First-principles data

RPBE//rev-vdW-DF2 run on Al(CH3CH(CH2)CH3)Cl* on Al/Sc-terminated Al3Sc(111) (remark: the same calculation in rev-vdW-DF2 missed its lab check) finished: formation energy ΔEf with respect to solid aluminum and gaseous CH4, HCl and H2 = 1.51 eV